Hf2ZrSe3Te3 (P3m1), neutral Zr vacancy, 36-atom cell, from the pure elements | DFT (LDA) (remark: doubtful: it includes the strain energy of another functional's geometry) | energy of formation 5.17 eV
In3GaSe3S (P3m1), neutral S-on-Se antisite (site 3 of 3), 32-atom cell, from the pure elements | r2SCAN+D4 (remark: doubtful: it includes the strain energy of another functional's geometry) | energy of formation -0.22 eV
cubic perovskite barium hafnium sulfide, neutral missing sulfur atom, vs. pure elements, 40 atoms/cell | PET-MAD-S 1.6 (machine-learned potential) | energy of formation 2.73 eV
2H-MoTe2 (P63/mmc), neutral H interstitial, 24-atom cell, Te-rich | DFT-PBE (remark: doubtful: it includes the strain energy of another functional's geometry) | energy of formation 0.67 eV
gallium arsenide (No. 119), neutral native gallium interstitial, -3% biaxial (001) strain, 32-atom supercell, As-rich conditions | DFT-r2SCAN (remark: doubtful: it includes the strain energy of another functional's geometry) | energy of formation 4.61 eV
tungsten disulfide, neutral missing sulfur atom in a sheet, in the tungsten-rich limit, using a cell of 36 atoms | PET-OMat-S (machine-learned potential) | energy of formation 1.75 eV
ordered Ge2.5Si0.5N4 (No. 216), neutral missing germanium atom (4-fold site), vs. pure elements, 28 atoms/cell | DFT-r2SCAN (remark: doubtful: it includes the strain energy of another functional's geometry) | energy of formation 8.47 eV
MoSeTe (No. 164), neutral molybdenum on the selenium site, biaxial ε∥ = +1.2%, (0001) plane in the ordered lattice's basis, cell size 24 atoms, μi at pure-element values | DFT-r2SCAN (remark: doubtful: it includes the strain energy of another functional's geometry) | energy of formation 4.88 eV
YSc2AlN4 (R3m), neutral Y vacancy, 32-atom cell, from the pure elements | SevenNet-0+D3(BJ) (machine-learned potential) | energy of formation 6.83 eV
HfWO5 (Pm), neutral W interstitial, 28-atom cell, from the pure elements | PW91 (remark: doubtful: it includes the strain energy of another functional's geometry) | energy of formation 1.85 eV
ordered Mg0.5Cd0.25Zn0.25O (No. 1), neutral missing oxygen atom (site 6 of 8), vs. pure elements, 32 atoms/cell | DFT (LDA) (remark: doubtful: it includes the strain energy of another functional's geometry) | energy of formation 5.81 eV
Pt5Ni3Ge2Si6 (No. 6), neutral missing silicon atom (site 6 of 6), vs. pure elements, 32 atoms/cell | PET-OMat-S (machine-learned potential) | energy of formation 1.32 eV